First-principles data

Ti2Zr2O (space group P4/mmm), -1.6% biaxial strain in the (110) plane / LAK / D(E) averaged from about 0.2 eV below to about 0.2 eV above E_F: 0.997 states/eV per atom / E_strain: 8.067 meV/atom / ⟨σ_∥⟩ (tension positive): -4.369 GPa
AuNi2InSb (space group P3m1) / PBEsol / bulk elastic modulus: 131 GPa
UMn2Ge2 (space group I4/mmm) / PET-OMat-S (machine-learned potential) / formation energy per atom: -0.24 eV/atom
RuGa (space group Immm) / HSE06 / theoretical E_gap: 0.00 eV
Sn2GePb5 (space group Amm2) / r²SCAN / volume per atom: 37.8 Å³ per atom
Al4CN2Se (space group I-42m) / r²SCAN / Voigt–Reuss–Hill shear modulus: 95.81 GPa / aggregate Young's modulus Y (VRH): 237.2 GPa / elastic stiffness c11: 244.3 GPa / elastic stiffness c12: 106.7 GPa / elastic stiffness c13: 113.2 GPa
Cs2CrClBr5 (space group I4mm) / r²SCAN / formation energy per atom: -1.55 eV/atom
HfZr2Ni4Ge2Si2 (space group Immm) / SOGGA / formation energy per atom: -0.93 eV/atom
C2H9N4O4As (space group Cc) / HSE06+BSE / ground-state direct-exciton binding energy: 2.574 eV / lowest dipole-allowed exciton energy: 4.785 eV / n_BSE(589 nm): 1.760
C4H21NO6 (space group P2_1/m), at 1 GPa / r2SCAN+D3(BJ) / mass density: 1.296 g/cc / average nearest-neighbor distance: 1.030 Å / shortest O–neighbor distance in the first coordination shell: 0.984 Å / maximum first-shell bond length around oxygen: 1.034 Å
Ti3S4SeTe (space group P3m1), at 8 GPa / r2SCAN+D3(BJ) / D(E) averaged from about 0.2 eV below to about 0.2 eV above E_F: 0.301 states/eV per atom
Sc8Sn4TeSe3 (space group R-3m) / r²SCAN / mass density: 5.243 g/cc / average nearest-neighbor distance: 2.856 Å / unit-cell edge length a: 8.043 Å / lattice parameter c: 20.34 Å / mean bond length between the Sn site and its 6 nearest neighbours: 2.889 Å
UGe3 (space group Pm-3m) / HSE06 / theoretical E_gap: 0.00 eV [measured: band gap = 0 eV (a metal, no gap)]
Ni2PtAl3 (space group Cmmm), using the Ru2PtAl3 cell parameters / HSE06 / D(E) averaged from about 0.2 eV below to about 0.2 eV above E_F: 0.312 states/eV per atom
YbPt (space group Pm-3m), -1.2% (111) biaxial strain / WC (remark: doubtful: the average over energy may be far from the value at the Fermi level itself, and can even change the other way) / D(E) averaged from about 0.2 eV below to about 0.2 eV above E_F: 9.587 states/eV per atom
AsCl3 (space group R-3), at 6 GPa / LDA (remark: doubtful: it relaxed to a cell whose proportions differ from the given one's by over 8%; without LO-TO splitting) / highest-frequency Γ mode without LO–TO splitting: 329 1/cm